First-principles data

According to PBEsol0, Fe_{Zn} in monoclinic O4WZn (on 1 of 4 sublattice sites) has a calculated width of the largest electronic gap close to E_F of 2.897 eV, a calculated electronic gap between occupied and empty levels of 2.897 eV, a net μ_spin per cell of 4 Bohr magnetons and a maximum site-projected spin moment of 3.596 Bohr magnetons.
According to DFT-PBEsol, the (010) facet of orthorhombic Pb4S4SeSn (Imm2) (slab thickness = 5.9 Å) has an electron affinity χ of 3.06 eV.
According to vdW-DF3-opt2, WPd6In (P4/mmm) has an electronic DOS in a window of about ±0.4 eV centered on the Fermi energy of 0.662 states/eV per atom.
At the DFT-PBEsol level, Sn_{Al} (site 2 of 2) in rhombohedral InAlO3 (indium aluminum oxide) (R3) (on 1 of 8 sublattice sites) shows an energy of substitution of 4.80 eV.
According to r2SCAN+SOC, the (110) facet of tetragonal CaZrIr2 intermetallic (P4/mmm) (slab thickness = 11.4 Å) has an electronic DOS in a window of about ±0.2 eV centered on the Fermi energy of 0.772 states/eV per atom.
According to PET-OMat-S (machine-learned potential), Ge5Sb3 (Pm-3m) (remark: doubtful: the cell and its end members may not have kept one structure) has an alloy formation energy referenced to the R-3m phases of antimony and germanium of 19.30 meV/atom.
According to optPBE-vdW, tetragonal Br5Cs2FRe (I4mm) (remark: not the ground state) has a net magnetization of 0.33 μ_B/atom.
At the DFT-PBEsol level, the (101) facet of tetragonal ScMo2Al4 intermetallic (I4/mmm) (slab thickness = 16.5 Å) shows a work function φ of 4.59 eV.
According to hybrid DFT (HSE06), the (10-10) surface of MgY2Rh3 (P-3m1) (12.1 Å film) (remark: doubtful: it includes the strain energy of another functional's geometry) has a surface energy σ of 1.57 J/m2.
According to DFT-PBEsol, the (110) surface of Ba5AgZn4 (P4/mmm) (8.5 Å film) has a surface energy σ of 0.51 J/m2.
At the DFT (r2SCAN) level, the (110) surface of VCu3O6 (Cmc21) (13.2 Å film) shows a surface energy σ of 0.66 J/m2.
At the N12-SX level, ZrSi2O6 (C2/c) shows a calculated band gap of 7.10 eV.
At the PET-OMat-S (machine-learned potential) level, Ni3PdPt4Sn4 (Cm) shows a bulk modulus K of 120 GPa.
At the optB88-vdW level, rhombohedral MnIr2Al4 intermetallic (R-3m) shows a net magnetization of 0.45 μ_B/atom.
According to hybrid DFT (HSE06), the (11-20) facet of rhombohedral BInP2 (R3m) (slab thickness = 7.3 Å) (remark: doubtful: this k-mesh is coarse for a metal) has an electron affinity χ of 4.03 eV.
According to DFT-PBEsol, the (100) surface of Rh3BSn (I4/mcm) (11.4 Å film) has a surface energy σ of 1.88 J/m2.